Simulation summary

the reaction CH3CH2OH* → CH3CHOH* + H* on Rh(111) precovered with 3.0 PF3 per nm², 1.01 nm² cell by optB88-vdW//rev-vdW-DF2 (remark: not checked against measurements) -> ΔE_rxn (species adsorbed separately) -0.08 eV